First-principles data

According to scalar-relativistic CCSD(T), an isolated neutral As–Sn atom pair (lowest-energy state found, classical scattering from the repulsive branch, as a function of c.m. collision energy) (remark: not checked against measurements) has a MTCS at 100 eV of 4.64 Å² and a MTCS at 300 eV of 2.98 Å². At the scalar-relativistic MP2 level, an isolated neutral Rh–W atom pair (lowest-energy state found, classical scattering from the repulsive branch, as a function of c.m. collision energy) (remark: not checked against measurements; less sure, as one determinant describes the pair poorly; far from CCSD(T), as second order isn't enough) shows a MTCS at 300 eV of 3.23 Å², a MTCS at 1000 eV of 1.95 Å² and a MTCS at 3000 eV of 1.10 Å². At the scalar-relativistic LDA level, an isolated neutral He–Ge atom pair (lowest-energy state found, classical scattering from the repulsive branch, as a function of c.m. collision energy) (remark: not checked against measurements) shows a MTCS at 100 eV of 1.33 Å², a MTCS at 300 eV of 0.632 Å², a MTCS at 1000 eV of 0.240 Å² and a MTCS at 3000 eV of 0.0871 Å². At the scalar-relativistic MP2 level, an isolated neutral Ga–Tl atom pair (lowest-energy state found, classical scattering from the repulsive branch, as a function of c.m. collision energy) (remark: not checked against measurements) shows a MTCS at 100 eV of 4.82 Å² and a MTCS at 300 eV of 3.15 Å². At the scalar-relativistic r²SCAN level, an isolated neutral Fe–Sn atom pair (lowest-energy state found, classical scattering from the repulsive branch, as a function of c.m. collision energy) (remark: not checked against measurements) shows a MTCS at 100 eV of 4.42 Å², a MTCS at 300 eV of 2.75 Å², a MTCS at 1000 eV of 1.46 Å² and a MTCS at 3000 eV of 0.779 Å². According to scalar-relativistic PBE0, an isolated neutral Y–Y atom pair (lowest-energy state found, classical scattering from the repulsive branch, as a function of c.m. collision energy) (remark: not checked against measurements) has a MTCS at 100 eV of 5.02 Å², a MTCS at 300 eV of 3.12 Å², a MTCS at 1000 eV of 1.64 Å² and a MTCS at 3000 eV of 0.849 Å². At the scalar-relativistic r²SCAN level, an isolated neutral Bi–Bi atom pair (lowest-energy state found, classical scattering from the repulsive branch, as a function of c.m. collision energy) (remark: not checked against measurements) shows a MTCS at 100 eV of 6.58 Å², a MTCS at 300 eV of 4.40 Å², a MTCS at 1000 eV of 2.62 Å² and a MTCS at 3000 eV of 1.49 Å². According to scalar-relativistic CCSD(T), an isolated neutral O–P atom pair (lowest-energy state found, classical scattering from the repulsive branch, as a function of c.m. collision energy) (remark: not checked against measurements) has a MTCS at 100 eV of 2.02 Å², a MTCS at 300 eV of 1.13 Å², a MTCS at 1000 eV of 0.464 Å² and a MTCS at 3000 eV of 0.184 Å². At the scalar-relativistic LDA level, an isolated neutral Nb–Te atom pair (lowest-energy state found, classical scattering from the repulsive branch, as a function of c.m. collision energy) (remark: not checked against measurements) shows a MTCS at 100 eV of 5.49 Å², a MTCS at 300 eV of 3.44 Å², a MTCS at 1000 eV of 1.89 Å² and a MTCS at 3000 eV of 1.02 Å². At the scalar-relativistic PBE0 level, an isolated neutral As–Ag atom pair (lowest-energy state found, classical scattering from the repulsive branch, as a function of c.m. collision energy) (remark: not checked against measurements) shows a MTCS at 100 eV of 4.47 Å², a MTCS at 300 eV of 2.91 Å², a MTCS at 1000 eV of 1.60 Å² and a MTCS at 3000 eV of 0.840 Å². At the scalar-relativistic MP2 level, an isolated pair of neutral Sr and Os atoms (lowest electronic state found, classical scattering by the repulsive part of the potential, by centre-of-mass energy) (remark: not checked against measurements; far from CCSD(T), as second order isn't enough) shows a MTCS at 100 eV of 4.84 Å², a MTCS at 300 eV of 3.24 Å² and a MTCS at 1000 eV of 1.88 Å². According to scalar-relativistic LDA, an isolated neutral Ne–Pd atom pair (lowest-energy state found, classical scattering from the repulsive branch, as a function of c.m. collision energy) (remark: not checked against measurements) has a MTCS at 100 eV of 3.15 Å², a MTCS at 300 eV of 1.86 Å², a MTCS at 1000 eV of 0.938 Å² and a MTCS at 3000 eV of 0.441 Å². According to scalar-relativistic CCSD(T), an isolated neutral Si–Ru atom pair (lowest-energy state found, classical scattering from the repulsive branch, as a function of c.m. collision energy) (remark: not checked against measurements) has a MTCS at 100 eV of 3.60 Å², a MTCS at 300 eV of 2.24 Å², a MTCS at 1000 eV of 1.12 Å² and a MTCS at 3000 eV of 0.539 Å². At the scalar-relativistic LDA level, an isolated neutral Ne–S atom pair (lowest-energy state found, classical scattering from the repulsive branch, as a function of c.m. collision energy) (remark: not checked against measurements) shows a MTCS at 100 eV of 2.20 Å², a MTCS at 300 eV of 1.29 Å², a MTCS at 1000 eV of 0.571 Å² and a MTCS at 3000 eV of 0.227 Å². According to scalar-relativistic LDA, an isolated neutral Co–Au atom pair (lowest-energy state found, classical scattering from the repulsive branch, as a function of c.m. collision energy) (remark: not checked against measurements) has a MTCS at 100 eV of 4.33 Å², a MTCS at 300 eV of 2.79 Å², a MTCS at 1000 eV of 1.61 Å² and a MTCS at 3000 eV of 0.903 Å². According to scalar-relativistic r²SCAN, an isolated neutral Mn–Sb atom pair (lowest-energy state found, classical scattering from the repulsive branch, as a function of c.m. collision energy) (remark: not checked against measurements) has a MTCS at 100 eV of 4.55 Å², a MTCS at 300 eV of 2.81 Å², a MTCS at 1000 eV of 1.47 Å² and a MTCS at 3000 eV of 0.776 Å². At the scalar-relativistic CCSD(T) level, an isolated neutral Co–Rh atom pair (lowest-energy state found, classical scattering from the repulsive branch, as a function of c.m. collision energy) (remark: not checked against measurements; a point of its curve is missing; less sure, as one determinant describes the pair poorly) shows a MTCS at 100 eV of 3.74 Å², a MTCS at 300 eV of 2.41 Å², a MTCS at 1000 eV of 1.37 Å² and a MTCS at 3000 eV of 0.749 Å². At the scalar-relativistic MP2 level, an isolated neutral H–I atom pair (lowest-energy state found, classical scattering from the repulsive branch, as a function of c.m. collision energy) (remark: not checked against measurements) shows a MTCS at 100 eV of 1.22 Å², a MTCS at 300 eV of 0.568 Å², a MTCS at 1000 eV of 0.210 Å² and a MTCS at 3000 eV of 0.0681 Å². According to scalar-relativistic r²SCAN, an isolated neutral Ti–Ba atom pair (lowest-energy state found, classical scattering from the repulsive branch, as a function of c.m. collision energy) (remark: not checked against measurements) has a MTCS at 100 eV of 4.72 Å², a MTCS at 300 eV of 2.88 Å², a MTCS at 1000 eV of 1.48 Å² and a MTCS at 3000 eV of 0.765 Å². According to scalar-relativistic LDA, an isolated pair of neutral B and Na atoms (lowest electronic state found, classical scattering by the repulsive part of the potential, by centre-of-mass energy) (remark: not checked against measurements) has a MTCS at 100 eV of 1.41 Å², a MTCS at 300 eV of 0.715 Å², a MTCS at 1000 eV of 0.271 Å² and a MTCS at 3000 eV of 0.0875 Å². At the scalar-relativistic ωB97M-V level, an isolated pair of neutral Zr atoms (lowest electronic state found, classical scattering by the repulsive part of the potential, by centre-of-mass energy) (remark: not checked against measurements) shows a MTCS at 100 eV of 4.74 Å², a MTCS at 300 eV of 3.07 Å², a MTCS at 1000 eV of 1.68 Å² and a MTCS at 3000 eV of 0.868 Å². According to scalar-relativistic MP2, an isolated neutral Ar–Os atom pair (lowest-energy state found, classical scattering from the repulsive branch, as a function of c.m. collision energy) (remark: not checked against measurements) has a MTCS at 100 eV of 4.13 Å², a MTCS at 300 eV of 2.61 Å² and a MTCS at 1000 eV of 1.43 Å². At the scalar-relativistic PBE0 level, an isolated neutral Mg–Sc atom pair (lowest-energy state found, classical scattering from the repulsive branch, as a function of c.m. collision energy) (remark: not checked against measurements) shows a MTCS at 100 eV of 3.17 Å², a MTCS at 300 eV of 1.63 Å², a MTCS at 1000 eV of 0.724 Å² and a MTCS at 3000 eV of 0.313 Å². According to scalar-relativistic MP2, an isolated pair of neutral Mn and Zn atoms (lowest electronic state found, classical scattering by the repulsive part of the potential, by centre-of-mass energy) (remark: not checked against measurements; less sure, as one determinant describes the pair poorly) has a MTCS at 100 eV of 3.47 Å², a MTCS at 300 eV of 2.08 Å², a MTCS at 1000 eV of 1.08 Å² and a MTCS at 3000 eV of 0.569 Å². According to scalar-relativistic LDA, an isolated neutral H–Cd atom pair (lowest-energy state found, classical scattering from the repulsive branch, as a function of c.m. collision energy) (remark: not checked against measurements) has a MTCS at 100 eV of 1.07 Å², a MTCS at 300 eV of 0.522 Å², a MTCS at 1000 eV of 0.192 Å² and a MTCS at 3000 eV of 0.0614 Å². At the scalar-relativistic MP2 level, an isolated neutral S–Cs atom pair (lowest-energy state found, classical scattering from the repulsive branch, as a function of c.m. collision energy) (remark: not checked against measurements) shows a MTCS at 100 eV of 4.82 Å², a MTCS at 300 eV of 2.84 Å² and a MTCS at 1000 eV of 1.39 Å². At the scalar-relativistic PBE0 level, an isolated pair of neutral Li and Cr atoms (lowest electronic state found, classical scattering by the repulsive part of the potential, by centre-of-mass energy) (remark: not checked against measurements) shows a MTCS at 100 eV of 1.53 Å², a MTCS at 300 eV of 0.741 Å², a MTCS at 1000 eV of 0.297 Å² and a MTCS at 3000 eV of 0.109 Å². At the scalar-relativistic ωB97M-V level, an isolated neutral P–Ga atom pair (lowest-energy state found, classical scattering from the repulsive branch, as a function of c.m. collision energy) (remark: not checked against measurements) shows a MTCS at 100 eV of 3.10 Å², a MTCS at 300 eV of 1.83 Å², a MTCS at 1000 eV of 0.951 Å² and a MTCS at 3000 eV of 0.445 Å². According to scalar-relativistic r²SCAN, an isolated neutral Sc–Br atom pair (lowest-energy state found, classical scattering from the repulsive branch, as a function of c.m. collision energy) (remark: not checked against measurements) has a MTCS at 100 eV of 4.12 Å², a MTCS at 300 eV of 2.44 Å², a MTCS at 1000 eV of 1.19 Å² and a MTCS at 3000 eV of 0.587 Å². According to scalar-relativistic MP2, an isolated neutral Xe–Tl atom pair (lowest-energy state found, classical scattering from the repulsive branch, as a function of c.m. collision energy) (remark: not checked against measurements) has a MTCS at 100 eV of 6.32 Å² and a MTCS at 300 eV of 4.08 Å². According to scalar-relativistic PBE0, an isolated neutral He–Na atom pair (lowest-energy state found, classical scattering from the repulsive branch, as a function of c.m. collision energy) (remark: not checked against measurements) has a MTCS at 100 eV of 0.970 Å², a MTCS at 300 eV of 0.355 Å², a MTCS at 1000 eV of 0.111 Å² and a MTCS at 3000 eV of 0.0312 Å². At the scalar-relativistic ωB97M-V level, an isolated neutral Mo–Au atom pair (lowest-energy state found, classical scattering from the repulsive branch, as a function of c.m. collision energy) (remark: not checked against measurements) shows a MTCS at 100 eV of 5.20 Å², a MTCS at 300 eV of 3.42 Å², a MTCS at 1000 eV of 2.02 Å² and a MTCS at 3000 eV of 1.13 Å².